Compound & Symmetry & Case & Theory & Result \\
\hline
Al2Li2SSe3 & C2 & - & PET-OMAD-S+D3(BJ) (machine-learned potential) & softest optical mode frequency at q = 0 (negative if unstable) 73.18 1/cm \\
ZrS (zirconium monosulfide) & I41md & - & HSE06 & softest optical mode frequency at q = 0 (negative if unstable) 168.0 1/cm \\
BiBa4Te2Br & I4/mmm & - & PET-OMat-S (machine-learned potential) & softest optical mode frequency at q = 0 (negative if unstable) 37.67 1/cm \\
GaGeSbSe4 & R3m & cell parameters taken from ScGeSbSe4 & rVV10 & softest optical mode frequency at q = 0 (negative if unstable) 22.42 1/cm \\
GaHfCo2 & P4/mmm & - & GGA-PBEsol & softest optical mode frequency at q = 0 (negative if unstable) 114.0 1/cm \\
In2Zr4BC & P-3m1 & - & GGA-PBEsol & softest optical mode frequency at q = 0 (negative if unstable) 57.35 1/cm; e-ph resistivity at 300 K (I ∥ ab) 22.02 μΩ-cm; 300 K lattice-scattering resistivity along c 272.2 μΩ-cm; electron-phonon interaction constant lambda 0.464; electronic mean free path ℓ at 300 K 5.541 nm \\
Hg7Se5Te2 & R3m & - & r²SCAN & softest optical mode frequency at q = 0 (negative if unstable) 12.40 1/cm \\
ZrSnSe2Te2 & P2/m & - & r2SCAN+rVV10 & softest optical mode frequency at q = 0 (negative if unstable) 28.69 1/cm \\
CdSiN2 & I-42d & (001) plane strained biaxially by +1.2% & SOGGA & softest optical mode frequency at q = 0 (negative if unstable) 121.8 1/cm; ⟨ε∞⟩ 5.896; zero-frequency electronic refractive index (directional average) 2.428; ne − no -0.068 \\
SrN3I & P21/m & - & r²SCAN & softest optical mode frequency at q = 0 (negative if unstable) 48.09 1/cm; ⟨ε∞⟩ 3.534; zero-frequency electronic refractive index (directional average) 1.880 \\
Sn5C & P3m1 & - & GGA-PBEsol & softest optical mode frequency at q = 0 (negative if unstable) 27.99 1/cm \\
NbVPt2 & P4/mmm & - & PET-OMat-S (machine-learned potential) & softest optical mode frequency at q = 0 (negative if unstable) 78.35 1/cm \\
PbSnTl2Te3 & Cm & - & GGA-PBEsol & softest optical mode frequency at q = 0 (negative if unstable) 29.53 1/cm \\
Zn2SnCs2Te4 & C2/m & - & r²SCAN & softest optical mode frequency at q = 0 (negative if unstable) 40.08 1/cm \\
NiTe2 & Pnnm & - & optB88-vdW & softest optical mode frequency at q = 0 (negative if unstable) 60.49 1/cm \\
Nb2TiSi2C5 & R3m & cell parameters taken from HfNb2Si2C5 & PET-OMat-S (machine-learned potential) & softest optical mode frequency at q = 0 (negative if unstable) 67.18 1/cm \\
Bi2Mg2Sr & I4/mmm & +2% (001) biaxial strain, out-of-plane dimension fixed & PBEsol+D3 & softest optical mode frequency at q = 0 (negative if unstable) 51.23 1/cm \\
GaZnTiMg & Pmmm & - & HISS & softest optical mode frequency at q = 0 (negative if unstable) 137.5 1/cm \\
InZnAuBa & R3m & - & r²SCAN & softest optical mode frequency at q = 0 (negative if unstable) 60.67 1/cm \\
GaSnAgF6 & P312 & - & PET-MAD-S 1.6 (machine-learned potential) & softest optical mode frequency at q = 0 (negative if unstable) -45.40 1/cm \\
Cr3C & Immm & - & r²SCAN & softest optical mode frequency at q = 0 (negative if unstable) 184.5 1/cm \\
NbS2IBr & P-1 & - & rVV10 & softest optical mode frequency at q = 0 (negative if unstable) 60.73 1/cm \\
TlLa3C & Pm-3m & - & PET-OMAD-S (machine-learned potential) & softest optical mode frequency at q = 0 (negative if unstable) -161.3 1/cm \\
LaSrO4 & Cm & - & PET-OMat-S (machine-learned potential) & softest optical mode frequency at q = 0 (negative if unstable) 98.16 1/cm \\